{"compound": "B4 ZnO", "system": "(Ga_Zn + Na_Zn) complex, lowest-energy structure taken separately for each charge", "method": "DD-r2SCAN", "remark": "not checked against measurements", "relaxation volume (charge 0) [Å³]": 4.1, "slope of the formation energy with tensile biaxial strain in the (001) plane (charge 0) [meV/%]": -61, "slope of the formation energy with tensile strain under uniaxial stress along [100] (charge 0, minimum over orientations) [meV/%]": -24, "slope of the formation energy with tensile strain under uniaxial stress along [100] (charge 0, maximum over orientations) [meV/%]": -12}
{"compound": "α-quartz SiO2", "space_group": "P3221", "system": "P on Si's site next to S on O's site, in its lowest form at each charge", "method": "DD-r2SCAN", "remark": "the pair may not be bound; not checked against measurements", "relaxation volume (charge +2, Fermi level at the valence band top) [Å³]": -0.5, "relaxation volume (charge +2, Fermi level at the conduction band bottom) [Å³]": 40.8}
{"compound": "zinc-blende SiGe", "space_group": "F-43m", "system": "Au on Si's site, an ordered alloy, in its lowest form at each charge", "method": "DFT-r2SCAN", "remark": "the spin is unsure; not checked against measurements", "relaxation volume (charge 0) [Å³]": 5.2, "slope of the formation energy with tensile biaxial strain in the (001) plane (charge 0, minimum over orientations) [meV/%]": -145, "slope of the formation energy with tensile biaxial strain in the (001) plane (charge 0, maximum over orientations) [meV/%]": 19, "slope of the formation energy with tensile strain under uniaxial stress along [110] (charge 0, minimum over orientations) [meV/%]": -113, "slope of the formation energy with tensile strain under uniaxial stress along [110] (charge 0, maximum over orientations) [meV/%]": 9}
{"compound": "sapphire (Al2O3)", "system": "(Ga_Al + O_i) complex, lowest-energy structure taken separately for each charge", "method": "DFT-r2SCAN", "remark": "not checked against measurements", "relaxation volume (charge +1, Fermi level at the valence band top) [Å³]": 12.6, "relaxation volume (charge +1, Fermi level at the conduction band bottom) [Å³]": 20.5}